DFT results

r2SCAN run on PuCm2O6 (space group P-3m1) finished: modulus of the Pu atomic spin moment with SO coupling = 2.79 Bohr magnetons, size of the spin moment μS per curium atom with spin-orbit interaction included = 5.90 Bohr magnetons, total spin magnetic moment with spin-orbit coupling = 15.53 μB per formula unit
r2SCAN+rVV10 run on K2N2Se (space group C2/c) finished: density-of-states mass of conduction electrons = 2.0 m₀, effective density of states in the conduction band at 300 K = 7.2e+19 per cm³, energy separation to the next conduction band = 0.00 eV, hole effective mass = 2.9 m₀, effective hole mass for density of states calculations = 9.3 m₀, NV (300 K) = 7.1e+20 per cm³
r2SCAN+U+rVV10 run on TlHg2MnCl8 (space group P-1) finished: mean Mn spin magnetic moment including the spin polarization it induces = 4 Bohr magnetons
r2SCAN run on Ca2LaZn2Ga2 (space group R-3m) finished: main component Vzz of the EFG tensor at Ga = 5.39 ×10²¹ V/m², Ga quadrupolar asymmetry parameter ηQ = 0.00, unsigned quadrupole coupling constant (QCC) of Ga = 22.3 MHz, maximum gallium nuclear quadrupole resonance (NQR) frequency = 11.1 MHz
r2SCAN run on SrPtCu (space group Imma) finished: density of electronic states at εF = 0.24 per eV per atom
r2SCAN run on BaAg9Zn3 (space group C2/m) finished: hyperbolic bandwidth = 0.00 eV, average imaginary part of the interband relative permittivity (800–2500 nm) = 45
r2SCAN+U run on Ra3CoNb2O9 (space group P-3m1) finished: number of electrons in occupied 3d states per Co atom = 7.2, cobalt 3d band centre (filled states only, valence band top at zero) = -2.55 eV, number of electrons in occupied 4d states per Nb atom = 2.6, niobium 4d band centre (filled states only, valence band top at zero) = -3.36 eV, number of electrons in occupied 2p states per O atom = 5.1, oxygen 2p band centre (filled states only, valence band top at zero) = -2.01 eV
r2SCAN run on La3Mg4 (space group I4/mmm) finished: absorptive part of the interband relative permittivity at 0.5 eV = 58, absorptive part of the interband relative permittivity at 0.75 eV = 55, absorptive part of the interband relative permittivity at 1 eV = 43, absorptive part of the interband relative permittivity at 1.25 eV = 34, absorptive part of the interband relative permittivity at 1.5 eV = 29, absorptive part of the interband relative permittivity at 2 eV = 20